We ran DFT (r2SCAN) on a neutral C vacancy in Ta5NbC6 in C2/m and found that its change of the net moment by a vacancy is 0.00 μB. We ran DFT (r2SCAN) on a neutral In monovacancy in Sc<sub>3</sub>InS<sub>6</sub> in R3 and found that its change of the net moment by a vacancy is 0.99 μB. When a neutral N monovacancy in TiTa<sub>2</sub>N in P4/nmm is calculated with DFT (r2SCAN), the change of the net moment by a vacancy is 0.00 μB. We ran DFT (r2SCAN) on a neutral Au monovacancy in Ba<sub>3</sub>Au<sub>2</sub> in R-3 and found that its change of the net moment by a vacancy is -1.11 μB. We ran DFT (r2SCAN) on a neutral N monovacancy in Ti<sub>8</sub>C<sub>3</sub>N<sub>2</sub> in C2/m and found that its change of the net moment by a vacancy is 0.00 μB. When a neutral Mn vacancy in Pt2MnAl in I4/mmm is calculated with DFT (r2SCAN), the change of the net moment by a vacancy is -4.29 μB. When a neutral O vacancy in Ti3CO3 in P21/m is calculated with DFT (r2SCAN), the change of the net moment by a vacancy is 0.00 μB. When the V_Br⁰ defect in Cd₂AsBr in I-42d is calculated with DFT (r2SCAN), the change of the net moment by a vacancy is 0.00 μB. When a neutral O monovacancy in Na<sub>2</sub>TeO<sub>4</sub> in Pbcn is calculated with r²SCAN+rVV10, the change of the net moment by a vacancy is 0.00 μB. When a neutral Co vacancy in Mn5Co2 in R-3m is calculated with DFT (r2SCAN), the change of the net moment by a vacancy is 0.64 μB. We ran r²SCAN+rVV10 on a neutral Cu vacancy in Ag2CuPTe4 in I-4 and found that its change of the net moment by a vacancy is 0.00 μB. When a neutral O monovacancy in Tl<sub>2</sub>ZrGe<sub>3</sub>O<sub>9</sub> in P6<sub>3</sub>/m is calculated with hybrid DFT (HSE06), the change of the net moment by a vacancy is 0.00 μB.